Simulation summary

Compound	Space group	System	Method	Result
bct Sn	I4/mmm	(101) surface, 12.8 Å film	r²SCAN	⟨dNN⟩ 3.196 Å; geometric slab thickness excluding atomic radii 10.11 Å; shortest interatomic contact 3.175 Å
monoclinic ZrTi2Sn2Se10	No. 12	nanosheet, 1 ML	r2SCAN+D3(BJ)	⟨dNN⟩ 2.608 Å; thickness between the outermost atoms 3.242 Å; length of lattice vector a 3.712 Å; cell length b 32.35 Å
tetragonal MgCu4P2(001) surface	No. 136	5.6 Å thin film	r²SCAN	⟨dNN⟩ 2.292 Å; geometric slab thickness excluding atomic radii 4.255 Å; shortest interatomic contact 2.242 Å
SiSb2Te4	R-3m	sheet, 1 layer	r2SCAN+rVV10	⟨dNN⟩ 2.952 Å; thickness between the outermost atoms 10.77 Å; length of lattice vector a 4.208 Å
Sc2HfRu3	P4/mmm	(101) surface, 12.1 Å film	r²SCAN	⟨dNN⟩ 2.683 Å; geometric slab thickness excluding atomic radii 10.81 Å; shortest interatomic contact 2.579 Å
tetragonal Ti2NbCo(110) surface	No. 123	8.5 Å thin film	r²SCAN	⟨dNN⟩ 2.527 Å; geometric slab thickness excluding atomic radii 6.401 Å; shortest interatomic contact 2.379 Å
tetragonal BaAl2Ge2(100) surface	No. 139	8.5 Å thin film	GGA-PBEsol	⟨dNN⟩ 2.720 Å; geometric slab thickness excluding atomic radii 6.695 Å; shortest interatomic contact 2.481 Å
Sc2AsSb	P4/mmm	(110) surface, 16.9 Å film	r²SCAN	⟨dNN⟩ 2.785 Å; geometric slab thickness excluding atomic radii 14.85 Å; shortest interatomic contact 2.650 Å
orthorhombic AuAg5Zn6(010) surface	No. 65	6.6 Å thin film	r²SCAN	⟨dNN⟩ 2.710 Å; geometric slab thickness excluding atomic radii 4.686 Å; shortest interatomic contact 2.674 Å
orthorhombic URuB4(010) surface	No. 65	14.0 Å thin film	r²SCAN	⟨dNN⟩ 1.982 Å; geometric slab thickness excluding atomic radii 12.86 Å; shortest interatomic contact 1.730 Å
tetragonal ScAsS(100) surface	No. 129	9.1 Å thin film	r²SCAN	⟨dNN⟩ 2.560 Å; geometric slab thickness excluding atomic radii 7.733 Å; shortest interatomic contact 2.451 Å
orthorhombic ZrAuGa(001) surface	No. 62	11.8 Å thin film	r²SCAN	⟨dNN⟩ 2.680 Å; geometric slab thickness excluding atomic radii 10.36 Å; shortest interatomic contact 2.584 Å
tetragonal La2ScGe2(100) surface	No. 127	7.5 Å thin film	r²SCAN	⟨dNN⟩ 2.845 Å; geometric slab thickness excluding atomic radii 6.415 Å; shortest interatomic contact 2.583 Å
tetragonal Na4OI2(100) surface	No. 139	11.6 Å thin film	HSE06	⟨dNN⟩ 2.557 Å; geometric slab thickness excluding atomic radii 9.486 Å; shortest interatomic contact 2.244 Å
LaYAu4	-	slab model of the (101) surface, thickness ~10 Å, Cu replacing the outermost Au atoms	GGA-PBEsol	⟨dNN⟩ 2.773 Å; thickness between the outermost atoms 7.848 Å; shortest interatomic distance between a substituted site and the remainder of the film 2.568 Å
MnBiSe2Br	-	slab model of the (001) surface, thickness ~13 Å, Sb replacing the outermost Bi atoms	GGA-PBEsol	⟨dNN⟩ 2.611 Å; thickness between the outermost atoms 11.05 Å; shortest interatomic distance between a substituted site and the remainder of the film 2.530 Å
Rh3CoGa4	P4/mmm	(110) surface, 8.4 Å film	r²SCAN	⟨dNN⟩ 2.515 Å; geometric slab thickness excluding atomic radii 6.580 Å; shortest interatomic contact 2.420 Å
InAlPSb	P3m1	(11-20) surface, 8.5 Å film	r²SCAN	⟨dNN⟩ 2.461 Å; geometric slab thickness excluding atomic radii 7.190 Å; shortest interatomic contact 2.295 Å
tetragonal Mn2AgAl3(101) surface	No. 123	10.7 Å thin film	r²SCAN	⟨dNN⟩ 2.657 Å; geometric slab thickness excluding atomic radii 9.908 Å; shortest interatomic contact 2.612 Å
tetragonal PdAuSn(110) surface	No. 107	15.0 Å thin film	r²SCAN	⟨dNN⟩ 2.768 Å; geometric slab thickness excluding atomic radii 13.12 Å; shortest interatomic contact 2.701 Å
monoclinic strontium metavanadate(001) surface	No. 15	11.2 Å thin film	r²SCAN	⟨dNN⟩ 1.774 Å; geometric slab thickness excluding atomic radii 10.66 Å; shortest interatomic contact 1.644 Å
Pd3Au2AgSn6	C2/m	(100) surface, 13.2 Å film	r²SCAN	⟨dNN⟩ 2.735 Å; geometric slab thickness excluding atomic radii 12.38 Å; shortest interatomic contact 2.610 Å
monoclinic IrSiTe(001) surface	No. 14	11.6 Å thin film	r²SCAN	⟨dNN⟩ 2.417 Å; geometric slab thickness excluding atomic radii 10.23 Å; shortest interatomic contact 2.275 Å
Ca6AuSb2	-	slab model of the (10-10) surface, approximately 14 Å thick, indexed in the ordered unit cell, with La on the outermost Ca sites	GGA-PBEsol	⟨dNN⟩ 3.122 Å; thickness between the outermost atoms 12.55 Å; shortest interatomic distance between a substituted site and the remainder of the film 3.134 Å